Computed values

With HSEsol, we obtain for Y3Ru2Al9 (Immm) a N(E) within ~0.4 eV of E_F of 0.312 states/eV per atom.
Calculations on Sr substituting for La (6-fold site) in La3Al2 (P4/mbm) (1 in 18) with DFT-PBEsol yield a N(E) within ~0.4 eV of E_F of 1.284 states/eV per atom.
Calculations on antimony replacing copper (SbCu) in tetragonal intermetallic Pt₂CuAl (P4/mmm, tetragonal) (1-in-8 replacement) with r2SCAN+D3(BJ) yield a N(E) within ~0.4 eV of E_F of 0.262 states/eV per atom.
Calculations on carbon replacing oxygen (CO) in monoclinic scandium oxide Sc₅O₂ (C2/c, monoclinic) (with 12.5% carbon) with hybrid DFT (HSE06) yield a N(E) within ~0.4 eV of E_F of 0.669 states/eV per atom.
Calculations on monoclinic intermetallic Sc₃IrRhCu (C2/m, monoclinic) with DFT (LDA) yield a N(E) within ~0.4 eV of E_F of 0.579 states/eV per atom.
Calculations on Br substituting for Cl (next to 1 Cu) in Cs2PdCuCl6 (I4/mmm) (1 in 24) with r2SCAN+SOC yield a N(E) within ~0.4 eV of E_F of 0.259 states/eV per atom.
With DFT-PBEsol, we obtain for manganese replacing platinum (MnPt) in A15 PtCr₃ (1-in-8 replacement) a N(E) within ~0.4 eV of E_F of 1.318 states/eV per atom.
Calculations on orthorhombic tantalum silicide Ta₅Si₃ (Fmmm, orthorhombic) with HISS yield a N(E) within ~0.4 eV of E_F of 0.277 states/eV per atom.
Calculations on purple plague (AuAl2) (Fm-3m) with DFT (r2SCAN) yield a N(E) within ~0.4 eV of E_F of 0.288 states/eV per atom.
Calculations on hexagonal intermetallic ZrNiAuAl (P-6m2, hexagonal) with DFT-PBEsol yield a N(E) within ~0.4 eV of E_F of 0.469 states/eV per atom.
Calculations on monoclinic hafnium molybdenum germanide Hf₁₀MoGe₅ (Pm, monoclinic) (middle dopant pair) with hybrid DFT (HSE06) yield a N(E) within ~0.4 eV of E_F of 0.487 states/eV per atom.
With r2SCAN+D3(BJ), we obtain for bromine replacing sulfur (BrS) in cubic yttrium palladium sulfide YPd₃S₄ (Pm-3n, cubic) (1-in-16 replacement) a N(E) within ~0.4 eV of E_F of 0.284 states/eV per atom.
Calculations on a neutral carbon vacancy (VC) (next to 3 Hf and 3 Sc) in trigonal HfSc₃C₂S₂ (P3m1, trigonal) (32 atoms/cell) with DFT-PBEsol yield a N(E) within ~0.4 eV of E_F of 0.297 states/eV per atom.
With hybrid DFT (HSE06), we obtain for Zr6RuTe2 (P31m) a N(E) within ~0.4 eV of E_F of 0.542 states/eV per atom.
Calculations on rhombohedral titanium aluminum carbide Ti₅Al₂C₃ (R-3m, rhombohedral) with SCAN yield a N(E) within ~0.4 eV of E_F of 0.327 states/eV per atom.
Calculations on rhombohedral intermetallic SrRuIr₂Ga₄ (R-3m, rhombohedral) with HISS yield a N(E) within ~0.4 eV of E_F of 0.258 states/eV per atom.